Calculated properties

LaO6Y3 [P1], no spin by r²SCAN+rVV10 → mass per unit volume 5.25 g/cc, E_coh 7.17 eV atom⁻¹
CuSi3 [Pmma] by r²SCAN → mass per unit volume 3.50 g/cc, energy relative to competing phases 36 meV per atom, E_coh 4.46 eV atom⁻¹, electronic density of states at the Fermi level N(EF) 0.10 per eV per atom
BeIrMn3 [P4mm] by r²SCAN → mass per unit volume 9.20 g/cc, energy relative to competing phases 784 meV per atom, E_coh 3.71 eV atom⁻¹, electronic density of states at the Fermi level N(EF) 0.51 per eV per atom
I3O2W2 [C2/m], no spin by r²SCAN+rVV10 → mass per unit volume 7.02 g/cc, E_coh 4.72 eV atom⁻¹, electronic density of states at the Fermi level N(EF) 0.377 per eV per atom